EAM (force field) gives the (11-20) rhombohedral Ni2Cu2Al3 surface [R3m] (slab thickness = 4.0 Å) a surface energy of 1.51 J/m².
MACE-MPA-0 (machine-learned potential) predicts that the (010) surface of BaScAuS3 [P21/m] (5.9 Å film) has a surface energy of 0.59 J/m².
DFT-HSE06 predicts that the (110) surface of BaNiSb [P213] (9.7 Å film) (remark: doubtful: it includes the strain energy of another functional's geometry) has a surface energy of 0.60 J/m².
DFT-r2SCAN predicts that the (10-11) rhombohedral Nb4VSn2 surface [R-3m] (slab thickness = 8.0 Å) has a surface energy of 2.19 J/m².
DFT-r2SCAN predicts that the (100) tetragonal Ti2Co2Pd surface [P4/mbm] (slab thickness = 13.5 Å) has a surface energy of 2.28 J/m².
BEEF-vdW gives the (100) tetragonal IrIn5 surface [I4/mcm] (slab thickness = 3.5 Å) (remark: doubtful: it includes the strain energy of another functional's geometry) a surface energy of 0.58 J/m².
DFT-r2SCAN predicts that the (100) tetragonal LaPdGeP surface [P4/nmm] (slab thickness = 10.4 Å) has a surface energy of 1.23 J/m².
DFT (LDA) predicts that the (10-10) trigonal Cd5ZnSe6 surface [P31m] (slab thickness = 12.8 Å) (remark: doubtful: it includes the strain energy of another functional's geometry) has a surface energy of 0.46 J/m².
BEEF-vdW predicts that the (10-10) trigonal Mg3Ag2Ga4Al2 surface [P-3m1] (slab thickness = 7.6 Å) (remark: doubtful: it includes the strain energy of another functional's geometry) has a surface energy of 0.81 J/m².
MACE-MPA-0 (machine-learned potential) gives the (100) tetragonal LaPd5Ag2 surface [I4/mmm] (slab thickness = 10.4 Å) a surface energy of 1.11 J/m².
PET-OMat-S (machine-learned potential) gives the (110) tetragonal BaPdCuGa2 surface [P4/nmm] (slab thickness = 10.9 Å) a surface energy of 0.65 J/m².
DFT-r2SCAN gives the (110) surface of RuRh3 [P4/mmm] (5.7 Å film) a surface energy of 2.78 J/m².
PET-MAD-S 1.6 (machine-learned potential) gives the (101) tetragonal PtAu4 surface [I4/m] (slab thickness = 6.9 Å) a surface energy of 1.30 J/m².
DFT-r2SCAN predicts that the (001) tetragonal NiZnAs surface [P4/nmm] (slab thickness = 5.5 Å) has a surface energy of 0.96 J/m².
optB88-vdW gives the (100) monoclinic Hg3Zn2Te5 surface [C2] (slab thickness = 15.0 Å) a surface energy of 0.46 J/m².
HSEsol gives the (111) cubic Fr2TaCl6 surface [Fm-3m] (slab thickness = 18.0 Å) (remark: doubtful: it includes the strain energy of another functional's geometry) a surface energy of 0.05 J/m².